Calculations on thermal ALD of Ni2Si on Ni-terminated δ-Ni2Si(100) (axes b < a < c) from Ni(CO)4, then SiH4 (doses: 10 Pa for 2 s then 100 Pa for 10 s, with 5 s purges) with a mean-field microkinetic model on RPBE//rev-vdW-DF2 (worse than guessing on published processes) (remark: this model missed its lab check; growth from the precursor alone may be false; the model has no sink for the precursor's carbon, so any that stays limits growth; saturation is unsure, as dense layers rebuild the surface; unlimited, CVD-like growth from an endless supply of gas, off the film's composition, with solid C favoured) yield a net number of Ni atoms deposited per unit area per cycle at 200 °C of 2000 atoms/nm², a net number of Si atoms deposited per unit area per cycle at 200 °C of 3900 atoms/nm², a net number of Ni atoms deposited per unit area per cycle at 300 °C of 31000 atoms/nm², a net number of Si atoms deposited per unit area per cycle at 300 °C of 47000 atoms/nm², a net number of Ni atoms deposited per unit area per cycle at 400 °C of 140000 atoms/nm² and a net number of Si atoms deposited per unit area per cycle at 400 °C of 160000 atoms/nm².
Calculations on the reaction [C2H3O2]* + Ru(EtCp)2 → EtCp* + [C2H3O2]Ru(EtCp) (Ru(EtCp)2 = bis(ethylcyclopentadienyl)ruthenium) at a full inhibitor layer of acetic acid (bound by AcOH + OH* → C2H3O2* + H2O; 3.4 per nm²) on a-SiO2 with an OH site density of 4.1 sites/nm² (supercell area of 1.45 nm²) with HSE06-D3(BJ)//r2SCAN+rVV10 (remark: not checked against measurements; one patch of a glass that a learned potential made; the slab has a lower form) yield an energy of the adsorbed products relative to the separated reactants of 2.12 eV and a reaction energy between isolated reactants and isolated products of 2.96 eV.
With r2SCAN+rVV10, we obtain for the band of the antisymmetric deformation of CH3 bonded to Si (6 modes per cell) at the reacting site after the step Ge-H* + SiMe3(NMe2) → Ge-SiMe3* + HNMe2 on Ge(100)-(2×1):H with one H bonded to each Ge of every dimer (simulation cell of 1.3 nm²) (remark: the product may have lower forms) a harmonic frequency ω of the band's lowest-frequency mode of 1426 cm^-1 and a position of the band's highest-lying mode in the harmonic approximation of 1450 cm^-1.
Calculations on an O atom (bonded to 3 In; 2.08 Å from the defect) at interstitial H (charge -1; as a hydroxyl; nearest metals Zn at 2.3 Å, In at 2.4 Å, In at 2.7 Å, In at 2.8 Å and In at 3.0 Å) in amorphous In-Ga-Zn-O (In:Ga:Zn = 3:1:2) with LAK on r2SCAN geometries (remark: such values missed their lab check; a learned potential made the glass; metals trap two of the electrons, and in HSE06 such forms are almost never as stable as charge +1; includes a lasting rearrangement of the glass) yield a ¹⁷O C_Q of 5.01 MHz.
With transition-state theory on optB88-vdW//r2SCAN+rVV10, we obtain for H2 adsorbed on a full inhibitor layer of acetic acid (bound by AcOH → C2H3O2* + ½ H2; 6.7 per nm²) on bare Cu(111) surface (1.48 nm² slab cell, gas phase at 10 Pa) (remark: r2SCAN+rVV10 missed its lab check on layers' densities and losses) a log10(equilibrium coverage) of the molecularly adsorbed species at 250 °C, as a fraction of sites and with reactions neglected of -9.4.
With ωB97X-D3(BJ), we obtain for gaseous ZnH(CF3)⁺ (doublet, cation of: hydrido(trifluoromethyl)zinc) a zero-point energy of 0.518 eV, a lowest harmonic wavenumber ν̃_min of 108 cm^-1 and a highest ν_harm of 1945 cm^-1.
With LAK on r2SCAN geometries, we obtain for an O vacancy (charge +1; the missing O was bonded to 1 Ga and 2 Zn; nearest metals Ga at 1.8 Å, Zn at 1.9 Å, Zn at 2.2 Å, Zn at 3.2 Å and Zn at 3.5 Å) in underdense amorphous InGaZnO4 of density 5.53 g/cm³ (remark: not checked against measurements; a learned potential made the glass; this form is never the stable one in HSE06) a standard deviation of the full EPR spectrum due to In, Ga and H hyperfine splittings of 93.3 mT, a standard deviation σ of the entire In, Ga and H hyperfine pattern in ESR after removing the nucleus with the largest contribution of 64.2 mT and an effective fraction of the ~170-atom cell over which the spin is delocalised (participation ratio) of 0.046.
With r2SCAN with semicore states, we obtain for an O atom (bonded to 1 In and 2 Ga at 1.85 to 2.09 Å) in amorphous In-Ga-Zn-O (In:Ga:Zn = 2:2:1) (quenched sample no. 6, free of defects) (remark: such values missed their lab check; a learned potential made the glass) a ¹⁷O C_Q of 5.21 MHz.
Calculations on titanium silicide (TiSi2) (Cmcm) (stoichiometric composition) with RPBE + transition-state theory with r2SCAN vibrations (remark: the same calculation in r2SCAN missed its lab check on diffusion in compounds; leaves out a mechanism that could be faster; a lower path may exist) yield an E_a of the formula-unit net-transport diffusivity (not tracer) at 300 °C, ∥ b of 4.61 eV, a log10 D_b of whole formula units (D_b in cm²/s, net transport along b, not tracer) at 100 °C of -59.8, a log10 D_b of whole formula units (D_b in cm²/s, net transport along b, not tracer) at 300 °C of -38.0 and a log10 D_b of whole formula units (D_b in cm²/s, net transport along b, not tracer) at 400 °C of -32.0.
Calculations on SiHI* → SiI* + H* on the Si-terminated tetragonal MoSi2(112) surface with r2SCAN+rVV10//rev-vdW-DF2 (remark: the same calculation in rev-vdW-DF2 missed its lab check; the surface itself rearranges) yield an intrinsic activation energy of the surface step, from the adsorbed reactant of 0.64 eV.
Calculations on the gas-phase ligand exchange MoH2Cp2 + SiH2Cl2 → MoHCp2Cl + SiH3Cl with ωB97X-D3(BJ) yield a molar activation entropy from infinitely separated reactants along the singlet reaction path at 1 bar and 298 K of -158.5 J/(mol K) and a zero-point vibrational energy contribution to the enthalpy of activation from separated reactants along the singlet path of 2.8 kJ mol⁻¹.
Calculations on a vacancy of Se beside a vacancy of Se across the layer in free-standing monolayer GeSe (puckered) with r2SCAN+rVV10 + SOC (remark: the same atoms are lower as another defect; an unsure charge correction; such values missed their lab check) yield a (2−/−) thermodynamic transition level above the valence band edge of 1.81 eV, a (2−/−) thermodynamic transition level below the conduction band edge of -0.24 eV and a (-1/-2) charge transition level relative to the vacuum level of -3.16 eV.
With ωB97M-V//ωB97X-D3(BJ), we obtain for the gas-phase dissociative electron attachment e⁻ + MgH(iPr) → MgH + iPr⁻ (remark: not checked against measurements) a thermochemical threshold E_th(0 K) of 2.51 eV.
Calculations on a vacancy of Ga in zinc-blende GaAs (F-43m) (charge -1, spin 1, about C3v symmetry, nucleus: Ga with 4 As at 2.46 to 2.48 Å, 2.46 Å from the atom with the most spin, mean of 6 alike) with r2SCAN on HSE06 geometries (remark: probably depends on the cell's size; the isotropic part lacks core polarization; in a test radical the isotropic part was over 25% off the all-electron value) yield a Fermi contact term for ⁶⁹Ga of -5.44 MHz and a b(⁶⁹Ga) (axial hf term, A∥ = a + 2b) of 3.65 MHz.
Calculations on 1-hexene adsorbed on a-Al2O3 with an OH site density of 7.2 sites/nm² (supercell area of 1.11 nm²) with r2SCAN+rVV10 (remark: one patch of a glass that a learned potential made; the slab has a lower form) yield a closest approach of the molecule's C to any surface H atom of 2.29 angstrom and a total Bader charge of the adsorbed molecule of 0.04 e.
With RPBE on r2SCAN+rVV10 geometries, we obtain for one Al atom on free-standing graphene with a V_1 defect (single C vacancy) (remark: not checked against measurements; leaving the opening costs more) a ΔE‡ for passage through the sheet, relative to the landing site of 1.74 eV.